Calculated properties

We ran r²SCAN+rVV10 on the etch step *GaF + *NH + HCl(g) → *GaF-Cl + *NH-H (HCl splitting its H-Cl bond over GaF and NH) on GaN(10-10) with all outermost Ga and N atoms singly capped by F and H respectively (lateral cell size: 0.99 nm²) (remark: not checked against measurements) and found that its adsorption energy E_ads before reaction (negative = exothermic) is -0.50 eV and its E_rxn (product minus isolated reactants) is 0.87 eV.
When N on O's site next to Zn on Ga's site in β-Ga2O3 (space group C2/m) (charge +3, spin 1/2, on the Ga site with 4 O at a mean 1.84 Å and the O site with 3 Ga at a mean 1.91 Å, about Cs symmetry) is calculated with HSE06, the integrated spin density summed over all Ga sites is 0.03 electrons, the integrated spin density summed over all N sites is 0.66 electrons, the integrated spin density summed over all O sites is 0.29 electrons and the integrated spin density summed over all Zn sites is 0.02 electrons.
When the gas-phase reaction CoCp(CO) + Si(OOH)(OSiH3)3 → CoH(OOSi(OSiH3)3)Cp(CO) (second reactant: a molecular model of a hydroperoxide; surface modeled: silica) is calculated with r²SCAN-D4//ωB97X-D3(BJ) (remark: not checked against measurements), the enthalpy barrier at 298 K with respect to the free reactants on the triplet potential energy surface is 46.7 kJ/mol.
We ran r2SCAN on an O atom (bonded to 2 In and 2 Zn; 3.86 Å from the defect) at interstitial H (charge +1; as a hydroxyl; nearest metals Zn at 2.4 Å, Zn at 2.4 Å, Zn at 2.5 Å, Zn at 2.6 Å and In at 2.6 Å) in a-In-Zn-O (cation ratio In:Zn = 1:2) (remark: such values missed their lab check; a learned potential made the glass) and found that its nuclear quadrupole coupling constant C_Q of ¹⁷O is 2.40 MHz and its quadrupole asymmetry parameter η is 0.15.
When an In atom (with a share of the trapped electrons; neighbours O at 2.21, 2.24, 2.36 and 2.37 Å; nearest metal In at 3.07 Å; 2.1 Å from the defect) at an O vacancy holding one H (charge -1; as H on metal; the missing O was bonded to 3 In and 1 Zn; nearest metals In at 2.1 Å, Zn at 2.3 Å, In at 2.4 Å, In at 2.4 Å and In at 3.1 Å) in non-crystalline In–Ga–Zn oxide with [In]:[Ga]:[Zn] = 1:3:6 is calculated with HSE06 ΔSCF on r²SCAN geometries (remark: not checked against measurements; a learned potential made the glass; it may ionize in a larger cell; metals trap two of the electrons, and in HSE06 such forms are almost never as stable as charge +1; without the cell's charged background, about 0.2 eV higher per unit of positive charge), the EB(In 3d) − ⟨EB(In 3d, defect-free film)⟩ is -0.79 eV.
When the gas-phase dissociation PGMEA → CH3OCH2C(CH3)OC(O)CH3 + H (parent molecule: 1-methoxy-2-propyl acetate) is calculated with CCSD(T)//ωB97X-D3(BJ) (remark: not checked against measurements), the bond cleavage energy at 0 K is 4.23 eV.
When substitutional carbon on the oxygen site adjacent to substitutional calcium on the zirconium site in m-ZrO₂ (charge -2, at a 3-fold site of O, C1 symmetry, atom: the defect's C, with 1 O and 3 Zr as neighbours) is calculated with r2SCAN, the maximum eigenvalue of the atom's 3×3 on-site Hessian block (all other atoms frozen) is 23.2 eV/Å², the on-site force constant along the intermediate principal axis (all other atoms fixed) is 9.22 eV/Å² and the self-force constant along the softest principal axis with the rest of the lattice frozen is 8.80 eV/Å².
When the band of the Ta-O stretch of OH bonded to Hf and Ta (one mode per cell) at the reacting site after the step Ta-O-H* + HfCl4 → Ta-O-HfCl3* + HCl (earlier: TaCl5 binds at O-H and loses Cl as HCl, then H2O replaces the grafted group's Cl with OH, releasing HCl (four times)) on (101) surface of α-cristobalite SiO₂ with 4.9 Q³ silanols/nm² (slab model with a cell area of 1.6 nm²) is calculated with PBEsol (remark: not checked against measurements; the product may have lower forms), the infrared intensity per cell for polarization perpendicular to the surface is 75 km/mol.
We ran optB88-vdW//rev-vdW-DF2 on adsorbed HCOOH on Me-amd-precovered (2.5 nm⁻²) Rh(111) (1.57 nm² cell, Me-amd: N,N'-dimethylacetamidinate) (remark: the same calculation in rev-vdW-DF2 missed its lab check on clean surfaces) and found that its adsorption energy, with more negative values meaning stronger binding is -0.99 eV.
When W (space group Pm-3n) (A15 structure, uniaxial tension along [111], all other stress components relaxed) is calculated with r2SCAN, the true tensile stress at 1% strain is 2.86 GPa, the true tensile stress at 2.5% strain is 6.92 GPa, the true tensile stress at 5% strain is 13.1 GPa, the true tensile stress at 7.5% strain is 18.6 GPa, the true tensile stress at 10% strain is 23.3 GPa and the true tensile stress at 12.5% strain is 27.4 GPa.
We ran PBEsol on Pt diffusion along the Si-terminated 3C-SiC(111)/Cu(111) coincidence interface (periodic interface cell with 13:9 surface cells, 13.9° between the lattices, SiC strain -1.4% × -1.4%) (remark: the same calculation in r2SCAN missed its lab check; an idealized interface) and found that its migration energy of the substitutional platinum–copper vacancy complex along [-101] is 1.11 eV and its migration energy of the substitutional platinum–copper vacancy complex along [1-21] is 1.11 eV.
We ran DD-PBE0 on HSE06 geometries on substitutional aluminum on the hafnium site adjacent to substitutional titanium on the hafnium site in HfZrO₄ (space group Pc) (polar orthorhombic phase, Hf and Zr in alternate (001) planes, charge -2, spin 1/2, about C1 symmetry, nucleus: Ti with 6 O at 1.98 to 2.19 Å, part of the defect and with the most spin) (remark: transition-metal guests' couplings missed their lab check; the orbital term is left out, and may be large) and found that its ⁴⁷Ti anisotropic hyperfine coupling b (A∥ = a + 2b) is 16.1 MHz.
We ran r2SCAN on an O atom (bonded to 4 In; 3.31 Å from the defect) at an O vacancy (charge +2; the missing O was bonded to 2 In and 1 Zn; nearest metals Zn at 1.7 Å, In at 2.5 Å, In at 2.6 Å, In at 3.4 Å and In at 3.5 Å) in non-crystalline In–Ga–Zn oxide with [In]:[Ga]:[Zn] = 10:1:1 (remark: not checked against measurements; a learned potential made the glass; without the cell's charged background, about 0.2 eV higher per unit of positive charge; with the core hole its sign may differ) and found that its initial-state O 1s binding energy relative to the average for oxygen in the defect-free film is 0.06 eV and its O 1s binding energy shift without final-state effects, relative to the same atom in the absence of the defect is 0.05 eV.
We ran HSE06-D3(BJ)//r²SCAN+rVV10 on the reaction Ga* + 3 F* + 2 Zn(C2H5)2(g) → Ga vacancy + GaF(C2H5)2(g) + 2 ZnF(C2H5)(g) at a top Ga atom (originally bonded to 6 F) on GaF3(01-12) at its sixfold site (2.01 nm² cell) (remark: r2SCAN+rVV10 missed its lab check on which materials etch) and found that its total reaction energy per atom removed is 3.23 eV.
We ran PBEsol on wurtzite AlN doped with O (6.25% of anion sites), charge-compensated by cation vacancies (2.08% of cation sites) ((0001) film at 0% biaxial strain, Al47N45O3 cell, uniform polarization reversal through the layered hexagonal structure) and found that its Ps = ΔP/2 along the c axis is 129.5 μC cm⁻².
When Ca on Al's site next to a vacancy of Al in α-Al2O3 (space group R-3c) (charge -2) is calculated with r2SCAN (remark: such values missed their lab check), the O 1s BE(defective) − BE(pristine), initial state only, single atom, higher-valued of 2 kinds of site at 2.7 Å from the defect centre is -0.82 eV, the O 1s initial-state CLS (binding-energy scale, perfect-crystal reference) of one atom at a distance of 2.8 Å from the defect centre is 1.93 eV, the initial-state O 1s core-level binding-energy shift relative to the perfect crystal (single atom 3.2 Å from the defect center, lower value of the 2 inequivalent sites at that distance) is -1.44 eV, the O 1s BE(defective) − BE(pristine), initial state only, single atom, higher-valued of 2 kinds of site at 3.2 Å from the defect centre is 2.04 eV, the O 1s initial-state CLS (binding-energy scale, perfect-crystal reference) of one atom at a distance of 4.0 Å from the defect centre is -1.37 eV and the O 1s initial-state CLS (binding-energy scale, perfect-crystal reference) of one atom at a distance of 4.1 Å from the defect centre is -1.93 eV.